DFT results

compound & space group & theory & remark & average electron effective mass [m0] \\
\hline
BeZn4S3Te2 & R3m & r2SCAN & - & 0.20 \\
Ga2MgTe4 & No. 82 & PBEsol & - & 0.34 \\
MgCd2STe2 & Cm & SCAN+rVV10 & - & 0.14 \\
Ca4SeTe3 & Cmmm & r2SCAN & doubtful & 0.37 \\
TlPbTeCl & R3m & PBEsol & - & 0.16 \\
GaAg2BS4 & No. 82 & HSE06 & - & 0.22 \\
MoW3S12 & P4 & LDA & - & 0.38 \\
CsSnFBr2 & P21/m & PBEsol & - & 0.48 \\
TiHfSe4 & No. 4 & r2SCAN & - & 0.74 \\
Na5KH4F2 & No. 65 & vdW-DF-cx & doubtful & 0.60 \\
InCuSr2O3S & No. 129 & PBEsol & - & 0.22 \\
Rb2Mg2PSb & P4mm & AM05 & - & 0.16 \\